First-principles data

intermetallic MgZrRh (space group No. 62) was studied in r2SCAN, where its electronic DOS in a window of about ±0.4 eV centered on the Fermi energy equals 0.593 states/eV per atom. The (100) surface of TlFeSe2 (thallium iron selenide) (space group No. 12) (10.3 Å thick) was studied in optB88-vdW (remark: not the ground state; doubtful), where its electronic DOS in a window of about ±0.2 eV centered on the Fermi energy equals 0.761 states/eV per atom. Within HSE06, a Sb-on-Te substitution (site 5 of 6) in MgCd2Te3 (magnesium cadmium telluride) (space group No. 156) (on 1 of 18 sublattice sites) (remark: doubtful) is found to have a total spin magnetic moment of the cell of 0.002 μ_B and a largest local spin magnetic moment μ_spin of 0.004 μ_B. Within r2SCAN, the Sr4SSe3(010) surface (space group No. 13) (8.7 Å thick) is found to have an EA of 1.89 eV. A neutral Ni vacancy in intermetallic Zr4CoNi (space group No. 97) (24 atoms per supercell) was studied in r2SCAN, where its mean outward relaxation of the nearest neighbours around the defect equals 0.012 Å and its maximum atomic displacement in the host lattice equals 0.075 Å. A (110)-cut slab of intermetallic ZnAl3 (thickness ≈ 8 Å, indexed as {100} in the underlying cubic cell) was studied in LDA, where its work function φ equals 4.57 eV. the Sc4GaC2Bi(11-20) surface (space group No. 187) (8.4 Å thick) was studied in r2SCAN+D3(BJ), where its electronic DOS in a window of about ±0.2 eV centered on the Fermi energy equals 0.329 states/eV per atom. The (100) surface of Cu2ZnO3 (copper zinc oxide) (space group No. 59) (5.9 Å thick) was studied in PBEsol, where its work function φ equals 4.74 eV. Measurements on ZnGa2Se4 (phase not stated) find a density of 5.21 g/cm³ (defect chalcopyrite structure uncertain). ZnGa2Se4 (zinc gallium selenide) (space group No. 8) was studied in rev-vdW-DF2, where its a-axis lattice constant equals 6.727 Å, its b-axis lattice constant equals 3.891 Å, its c-axis length equals 12.87 Å, its mass density equals 5.214 g cm⁻³, its mean nearest-neighbour (NN) spacing equals 2.466 Å and its mean Se–neighbor distance (3 nearest neighbors) equals 2.517 Å. A neutral Al antisite on the Si site in CoAlSi (cobalt aluminum silicide) (space group No. 216) (24-site supercell, all Δμ = 0 relative to the elemental phases) was studied in PBEsol, where its energy of formation equals 0.57 eV. A neutral Nb vacancy (site 1 of 3) in Nb5Ge (niobium germanide) (space group No. 65) (24 atoms per supercell) was studied in r2SCAN, where its maximum atomic displacement in the host lattice equals 0.097 Å. Within PET-OMat-S (machine-learned potential), intermetallic Ni4In2Sn5Bi (space group No. 111) is found to have an aggregate shear-wave velocity VS of 1.788 km s⁻¹ and a Debye temperature derived from elastic moduli of 216.5 K. Within PBEsol, a P-on-S substitution (next to 5 Cd and 1 Sn) in Cd3SnS4 (cadmium tin sulfide) (space group No. 123) (on 1 of 16 sublattice sites) (remark: doubtful) is found to have a substitution energy E_sub of 1.27 eV. the intermetallic Au7Ag6(10-11) surface (space group No. 166) (9.3 Å thick) was studied in r2SCAN, where its computed VBM–CBM gap equals 0.00 eV. Sn3Ge3N8 (space group No. 44) was studied in GLLB-SC, where its electron effective mass m* equals 0.15 m_e. Within HISS, Ta3TiV2C6 (tantalum titanium vanadium carbide) (space group No. 156) is found to have an electronic DOS in a window of about ±0.4 eV centered on the Fermi energy of 0.292 states/eV per atom.